Computed values

At the DFT (r2SCAN) level, a Ga atom (bonded to 4 O; 3.26 Å from the defect) at an O vacancy (charge 0; the missing O was bonded to 1 Ga and 2 Zn; nearest metals Ga at 1.4 Å, Zn at 1.5 Å, Zn at 1.8 Å, Ga at 3.3 Å and Ga at 3.4 Å) in a-GaZnO (Ga:Zn = 1:1) (remark: not checked against measurements; a learned potential made the glass; with the core hole its sign may differ) shows a ΔEB(Ga 1s, initial state) with respect to the pristine-film Ga average of 0.00 eV and an initial-state chemical shift of the Ga 1s XPS binding energy from the same atom's defect-free value of -0.06 eV.
At the optB88-vdW//rev-vdW-DF2 level, CH3 overlayer on RuAl(110) with both Al and Ru exposed (periodic surface cell of 1.01 square nanometres) (remark: not checked against measurements) shows an integral adsorption energy per adsorbate at 10.9 nm⁻² (negative if bound) of -1.56 eV and an integral adsorption energy per adsorbate at 11.8 nm⁻² (negative if bound) of -1.38 eV.
According to ωB97M-V//ωB97X-D3(BJ), gaseous Zr(OMe)4(OMe2) (name: (dimethyl ether)tetramethoxozirconium) (remark: not checked against measurements) has an IP_vert of 9.26 eV, an adiabatic ionization energy of 8.08 eV, an adiabatic electron affinity (anion is a weakly bound complex of fragments) of 1.02 eV and an E(neutral) − E(anion) at the optimised anion geometry (weakly bound fragments) of 2.77 eV.
According to LAK on r²SCAN geometries, a Zn atom (bonded to 4 O at 1.92 to 2.02 Å) (the lower in coupling of 2 such) in a-InZnO (In:Zn = 1:1) (melt-quench model no. 7, without defects) (remark: such values missed their lab check; a learned potential made the glass) has a ⁶⁷Zn C_Q of 17.2 MHz.
At the ωB97M-V/C-PCM//B3LYP-D4 level, the aqueous oxidation of the Si-H bond of SiH2(SiH3)-H (a cluster model of silicon) by peracetic acid with HF (3 further explicit waters, etchant at 1 mol/L, its parts already together, one-step oxidation) (remark: this method missed its lab check; the change with temperature is unreliable) shows a log10 of the per-bond transition state theory rate in s⁻¹ at 80 °C with 1 M preformed etchant complex of -10.7.
At the LAK on r²SCAN geometries level, a Ga atom (bonded to 5 O; 3.75 Å from the defect) at interstitial H (charge +1; as a hydroxyl; nearest metals Ga at 2.3 Å, Zn at 2.3 Å, Ga at 2.4 Å, Ga at 2.5 Å and In at 2.8 Å) in amorphous mixed oxide of indium, gallium and zinc in the atomic proportions 1:4:1 (remark: such values missed their lab check; a learned potential made the glass) shows a ⁷¹Ga quadrupolar coupling constant C_Q of 13.4 MHz.
At the r²SCAN+rVV10 level, the reaction SiH3Cl(g) → SiH2Cl* + H* (dissociative adsorption) at the two atoms of one dimer (bare Ge and bare Ge) on otherwise Cl-saturated Ge(001)(2×1) (2.56 nm² simulation cell) shows a product-state bond length of the newly formed Si–Ge bond of 2.40 Å and a product-state bond length of the newly formed H–Ge bond of 1.53 Å.
At the DD-PBE0 level, interstitial H in amorphous In-Ga-Zn-O with an In:Ga:Zn atomic ratio of 2:2:1 (168-atom supercell, sample 6, EF at the CBM, referenced to ½H2) (remark: a learned potential made the glass; not checked against measurements; includes a lasting rearrangement of the glass) shows a most-stable-site formation energy (charge -1, OH plus two adjacent trapped electrons) of -0.47 eV.